Calculations on NaYIr5Cu5 in Cmm2 with vdW-DF-cx yield a density of states within about 0.4 eV of the Fermi energy of 0.679 states/eV per atom. With DFT (PBE), we obtain for orthorhombic niobium molybdenum selenide (Nb3MoSe8) in Pmm2, #25 ((010)-plane biaxial strain: -3%) (remark: doubtful: the k-mesh, or the interpolation on it, may be too coarse) a density of states within about 0.4 eV of the Fermi energy of 0.635 states/eV per atom. With GFN1-xTB (tight binding), we obtain for orthorhombic niobium tungsten molybdenum sulfide (NbWMo2S8) in Pmm2, #25 (ε_[100] = +2.4%, uniaxial) a density of states within about 0.4 eV of the Fermi energy of 0.390 states/eV per atom, an elastic strain energy of 4.396 meV/atom and a uniaxial stress σ (positive in tension) of 3.127 GPa. With DFT (PBEsol), we obtain for monoclinic In2GaAl3N3As3 in Cm, #8 a density of states within about 0.4 eV of the Fermi energy of 0.113 states/eV per atom. Calculations on monoclinic tantalum tin platinum telluride (TaSnPt2Te8) in P2/m, #10 with LDA+SOC yield a density of states within about 0.4 eV of the Fermi energy of 0.580 states/eV per atom. With revPBE, we obtain for orthorhombic barium copper fluoride (BaCuF4) in Cmc21, #36 (ε_[001] = -3%, uniaxial) a density of states within about 0.4 eV of the Fermi energy of 0.322 states/eV per atom. With DFT (PBEsol), we obtain for orthorhombic tin silicide (SnSi11) in C222, #21 ((001)-plane biaxial strain: +0.8%) a density of states within about 0.4 eV of the Fermi energy of 0.366 states/eV per atom and a direction-averaged in-plane stress σ_ip (positive for tension) of 1.796 GPa. With DFT (PBE), we obtain for Ti3C2Si in P63/mmc a density of states within about 0.4 eV of the Fermi energy of 0.314 states/eV per atom. Calculations on Nb3TaO8 in Cmmm (on the lattice of Nb3VO8) with DFT (r2SCAN) yield a density of states within about 0.4 eV of the Fermi energy of 0.326 states/eV per atom. With DFT (r2SCAN), we obtain for monoclinic zirconium molybdenum nitride (ZrMo5N6) in C2/m, #12 ((001)-plane biaxial strain: +1.6%) a density of states within about 0.4 eV of the Fermi energy of 0.386 states/eV per atom, an elastic strain energy of 9.414 meV/atom and a direction-averaged in-plane stress σ_ip (positive for tension) of 9.086 GPa. With PBE+D3(BJ), we obtain for AgAu2 in Cmmm a density of states within about 0.4 eV of the Fermi energy of 0.263 states/eV per atom. Calculations on tetragonal tungsten rhenium oxide (W2ReO9) in P4/mmm, #123 with DFT (PBEsol) yield a density of states within about 0.4 eV of the Fermi energy of 0.139 states/eV per atom. With BLYP, we obtain for In8NAs4Sb3 in P3m1 a density of states within about 0.4 eV of the Fermi energy of 0.107 states/eV per atom. Calculations on SbB5N6 in P-6m2 with LAK yield a density of states within about 0.4 eV of the Fermi energy of 0.148 states/eV per atom. With DFT (PBE), we obtain for trigonal gold copper germanide (Au2CuGe3) in P-3m1, #164 a density of states within about 0.4 eV of the Fermi energy of 0.365 states/eV per atom. With PBE+D3(BJ), we obtain for monoclinic HfSeTe in Cm, #8 (ordered Cm structure with 54% unlike-atom pairs) a density of states within about 0.4 eV of the Fermi energy of 0.200 states/eV per atom and an E − E(P3m1 ordering) of 7.486 meV/atom. With DFT (LDA), we obtain for monoclinic tantalum ruthenium oxide (TaRuO4) in P21/c, #14 (remark: doubtful) a density of states within about 0.4 eV of the Fermi energy of 0.583 states/eV per atom. Calculations on TaCr5N6 in Cm (no spin) with DFT (r2SCAN) yield a density of states within about 0.4 eV of the Fermi energy of 0.676 states/eV per atom. With DFT (LDA), we obtain for rhombohedral intermetallic TiW2NbCo8 in R3m, #160 a density of states within about 0.4 eV of the Fermi energy of 1.523 states/eV per atom, a spin polarization P close to the Fermi level of -0.62 % and a maximum site-projected spin moment of 0.024 Bohr magnetons. With r2SCAN+rVV10, we obtain for monoclinic hafnium zirconium tantalum sulfide (HfZrTa2S8) in P2/m, #10 a density of states within about 0.4 eV of the Fermi energy of 0.335 states/eV per atom. With rev-vdW-DF2, we obtain for orthorhombic intermetallic WCoNi2 in Pmmm, #47 (remark: not the ground state) a density of states within about 0.4 eV of the Fermi energy of 1.218 states/eV per atom and a maximum site-projected spin moment of 0.468 Bohr magnetons. Calculations on Cd2SbBr in P3m1 (at 8 GPa) with DFT (LDA) yield a density of states within about 0.4 eV of the Fermi energy of 0.210 states/eV per atom. Calculations on rhombohedral tantalum selenide (Ta3Se8) in R-3, #148 with PW91 yield a density of states within about 0.4 eV of the Fermi energy of 0.468 states/eV per atom. With DFT (PBEsol), we obtain for Ta3Mo3Co7 in R3m a density of states within about 0.4 eV of the Fermi energy of 1.093 states/eV per atom. With DFT (r2SCAN), we obtain for tetragonal Sn2SrCaNb4O12 in I4/mmm, #139 a density of states within about 0.4 eV of the Fermi energy of 0.289 states/eV per atom. Calculations on WHfSe4 in Pmn21 with DFT (LDA) yield a density of states within about 0.4 eV of the Fermi energy of 0.506 states/eV per atom. With DFT (r2SCAN), we obtain for Ti3Mo3Co7 in R3m a density of states within about 0.4 eV of the Fermi energy of 1.127 states/eV per atom. Calculations on rhombohedral SnSi6C5Ge2 in R3m, #160 with r2SCAN+rVV10 yield a density of states within about 0.4 eV of the Fermi energy of 0.120 states/eV per atom. Calculations on trigonal GeInGa3Te7 in P3m1, #156 with rev-vdW-DF2 yield a density of states within about 0.4 eV of the Fermi energy of 0.415 states/eV per atom. With rev-vdW-DF2, we obtain for MoTiSe3Te in P21/m (+0.5% uniaxial strain along [100]) a density of states within about 0.4 eV of the Fermi energy of 0.351 states/eV per atom, an elastic strain energy of 0.201 meV/atom and a uniaxial stress σ (positive in tension) of 0.588 GPa. With DFT (PBEsol), we obtain for monoclinic Ni8GeSi7 in Pm, #6 ((100)-plane biaxial strain: -3%) a density of states within about 0.4 eV of the Fermi energy of 0.270 states/eV per atom, an elastic strain energy of 19.40 meV/atom and a direction-averaged in-plane stress σ_ip (positive for tension) of -8.578 GPa. Calculations on cubic cobalt nickel silicide (CoNi3Si8) in Pm-3m, #221 with DFT (PBEsol) (remark: doubtful) yield a density of states within about 0.4 eV of the Fermi energy of 0.183 states/eV per atom.